First-principles data

With scalar-relativistic LDA, we obtain for an isolated neutral K–Fe atom pair (lowest electronic state found, relative to the separated-atom limit) (remark: not checked against measurements) an interaction energy (0.5 Å apart) of 943.7 eV, an interaction energy (0.6 Å apart) of 523.1 eV, an interaction energy (0.7 Å apart) of 283.1 eV, an interaction energy (0.8 Å apart) of 161.6 eV, an interaction energy (0.9 Å apart) of 98.37 eV and an interaction energy (1 Å apart) of 62.31 eV.

With scalar-relativistic ωB97M-V, we obtain for an isolated pair of neutral O and V atoms (lowest electronic state found, relative to the separate atoms) (remark: not checked against measurements) an interaction energy (0.4 Å apart) of 801.8 eV, an interaction energy (0.45 Å apart) of 586.6 eV, an interaction energy (0.5 Å apart) of 426.7 eV, an interaction energy (0.6 Å apart) of 224.0 eV, an interaction energy (0.7 Å apart) of 117.8 eV and an interaction energy (0.8 Å apart) of 63.07 eV.

Calculations on an isolated pair of neutral Ag and Re atoms (lowest electronic state found, relative to the separate atoms) with scalar-relativistic LDA (remark: not checked against measurements; lacks spin-orbit coupling, which matters here) yield an interaction energy (1.1 Å apart) of 156.0 eV, an interaction energy (1.2 Å apart) of 98.07 eV, an interaction energy (1.3 Å apart) of 62.17 eV, an interaction energy (1.4 Å apart) of 39.65 eV, an interaction energy (1.5 Å apart) of 25.35 eV and an interaction energy (1.6 Å apart) of 15.85 eV.

With scalar-relativistic CCSD(T), we obtain for an isolated neutral Al–Cu atom pair (lowest electronic state found, relative to the separated-atom limit) (remark: not checked against measurements) an interaction energy (0.5 Å apart) of 742.8 eV, an interaction energy (0.6 Å apart) of 429.3 eV, an interaction energy (0.7 Å apart) of 258.5 eV, an interaction energy (0.8 Å apart) of 151.9 eV, an interaction energy (0.9 Å apart) of 89.53 eV and an interaction energy (1 Å apart) of 54.33 eV.